1. Pd3Sn (space group Pmmn): optB88-vdW (remark: doubtful: it includes the strain energy of another functional's geometry) formation energy from the elements -0.43 eV/atom
2. Fe6MoW (space group Amm2, #38), m/n superlattice, m = 1, n = 1: GGA-PBEsol formation energy from the elements 0.06 eV/atom
3. Sc2B (space group Fd-3m): PET-MAD-S 1.6 (machine-learned potential) formation energy from the elements -0.11 eV/atom
4. Nb3Ta2Mo2 (space group R-3m): PET-OMat-S (machine-learned potential) formation energy from the elements -0.09 eV/atom
5. W2Rh4CuNi (space group P4/mmm), 1 + 1 superlattice: PET-OMat-S (machine-learned potential) formation energy from the elements -0.18 eV/atom
6. vanadium monoboride (space group Pnma, #62): LAK (remark: doubtful: it includes the strain energy of another functional's geometry) formation energy from the elements -0.90 eV/atom [experiment: VB (Cmcm): formation enthalpy = -138.49 kJ/mol (298 K)]
7. Ba2BiO6Sb (space group Cm, #8), m/n superlattice, m = 2, n = 2: SevenNet-0 (machine-learned potential) formation energy from the elements -2.04 eV/atom
8. CoSiV (space group P6_3/mmc, #194): RPA@r²SCAN formation energy from the elements -0.40 eV/atom
9. Zr2CuRh (space group Cmmm), 2 + 2 superlattice: MACE-MPA-0 (machine-learned potential) formation energy from the elements -0.45 eV/atom
10. AgAuGeTe4Zn (space group P2, #3), m/n superlattice, m = 2, n = 2: optPBE-vdW formation energy from the elements -0.13 eV/atom
11. rock-salt niobium monocarbide (space group Fm-3m, #225): SevenNet-l3i5 (machine-learned potential) formation energy from the elements -0.53 eV/atom [experiment: formation enthalpy = -139.8 kJ/mol (fcc, 298 K)]
12. LiCuAl2Se4 (space group I-4): PET-OMat-S (machine-learned potential) formation energy from the elements -0.86 eV/atom
13. AgAu4In (space group Cmmm, #65): WC (remark: doubtful: it includes the strain energy of another functional's geometry) formation energy from the elements -0.09 eV/atom
14. AlNiPd (space group P4/mbm, #127), m/n superlattice, m = 1, n = 1: HSE06 formation energy from the elements -0.50 eV/atom
15. RuC2 (space group Pmmn): RPA@r²SCAN formation energy from the elements 0.57 eV/atom
16. Pt3Rb2S2Se2 (space group Fmm2, #42), m/n superlattice, m = 1, n = 1: GGA-PBEsol formation energy from the elements -0.69 eV/atom